DFT results

We ran DFT (PBEsol) on a W_Mo center (site 1 of 3) in Mo3 N4 Ti5 (Pmm2) (1 in 6) and found that its density of states within about 0.4 eV of the Fermi energy is 0.672 states/eV per atom.
When LaLuO3 (P63/mmc) is calculated with DFT (PBEsol), the elastic constant C13 is 89.78 GPa, the elastic constant C33 is 198.2 GPa, the elastic constant C44 is 65.65 GPa, the isotropic Poisson ratio (VRH) is 0.311, the isotropic aggregate VP is 5.378 km/s and the transverse wave speed cT in a polycrystalline solid is 2.816 km/s.
When a (110)-oriented Fe3 Mn2 Ni2 Pd3 surface (P4mm) (3.8 Å film) is calculated with PBEsol+DMFT (remark: not the ground state), the largest persistent d-electron local moment in the paramagnet is 4.123 μB and the maximum instantaneous local moment of a d shell is 4.183 μB.
When an Ir_Hg center in Hg1 O1 (P3221) (1 in 12) is calculated with MACE-MPA-0 (machine-learned potential) (remark: doubtful: it includes the strain energy of another functional's geometry), the substitution energy E_sub is 1.48 eV.